r2SCAN+rVV10 run on CaTiO3 in the perovskite structure with 1 Na and 1 F substituting for Ca and O, respectively, per 8 f.u., cell relaxed to zero stress, most favorable configuration found, in space group Pm (remark: not checked against measurements) finished: Na-site ECoN = 6.8, maximum displacement of sodium atoms from their ideal sites = 0.14 Å, average Ti bond length = 1.944 Å, length of the shortest bond to any titanium atom = 1.855 Å, Ti-site ECoN = 5.8, maximum displacement of titanium atoms from their ideal sites = 0.14 Å